Within r²SCAN, Al8Ca3Pt3 (C2/m) is found to have a formation energy per atom of -0.78 eV per atom.
Fe3Mn3O16P4 (P2_1) was studied in r²SCAN+U, where its formation energy per atom equals -2.28 eV per atom.
InNi5V (P4/mmm) was studied in r²SCAN, where its formation energy per atom equals -0.09 eV per atom.
CaNi2P2 (P4/nmm) was studied in r²SCAN, where its formation energy per atom equals -0.87 eV per atom.